Calculations on carbon-site tin (Sn_C) in Si2CN4 [Aea2] with DD-RSH-CAM (remark: this charge state isn't settled) yield a nearest-neighbor Sn-N distance (charge state +3) of 1.98 Å, a displacement of Sn from the lattice site in charge state +3 of 2.02 Å, a nearest-neighbor Sn-N distance (charge state +2) of 1.90 Å, a displacement of Sn from the lattice site in charge state +2 of 1.70 Å, a nearest-neighbor Sn-N distance (charge state +1) of 1.98 Å and a displacement of Sn from the lattice site in charge state +1 of 1.33 Å.